According to r2SCAN meta-GGA, a Ge dangling bond (backed by three Ge) near the interface of GeO2 on Ge(111) (0.8 Å into the Ge from interface 2) (remark: one site in one model; one charge is only metastable; the same calculation in HSE06 failed its lab check on Si and SiC) has a +1/0 trap level above the germanium valence band edge of -0.39 eV and a 0/-1 trap level above the germanium valence band edge of -0.03 eV.

According to TASK, interstitial H near the interface of Al2O3 on Ge(001) (0.5 Å into the amorphous Al2O3 from interface 2, the lower (001) face of Ge against Al2O3, bonded to 1 O at charge +1, bonded to 1 O at charge -1) (remark: one site in one model; one charge is only metastable; the same calculation in HSE06 missed its lab check) has a +1/0 trap level above the germanium valence band edge of 1.50 eV.